- NiMn4Fe3O8 (R-3, rhombohedral): PBE+U cell volume per atom 10.9 Å3/atom